{"formula": "orthorhombic Ba₃LaSr₄Zn₂", "sg": "Amm2, orthorhombic", "xc": "vdW-DF-cx", "remark": "doubtful: it includes the strain energy of another functional's geometry", "energy of mixing from Ba2Sr2Zn and La2Sr2Zn in the I4/mmm structure [meV/atom]": -40.32}